{"compound": "low-density a-InGaZnO4 model with ρ = 4.75 g·cm⁻³", "system": "O atom (neighbours Ga at 1.82 Å (which has 4 O), Ga at 1.83 Å (4 O); 3.11 Å from the defect) at an O vacancy (charge 0; the missing O was bonded to 2 In, 1 Ga and 1 Zn; nearest metals Ga at 2.0 Å, Zn at 2.5 Å, In at 2.6 Å, In at 2.9 Å and Zn at 3.3 Å)", "method": "r2SCAN with a full core hole", "remark": "such values missed their lab check; a learned potential made the glass", "shift of the onset of the O K-edge absorption (relative to the same atom without the defect) [eV]": -0.80, "shift of the centroid of the O K-edge absorption (relative to the same atom without the defect) [eV]": -0.01}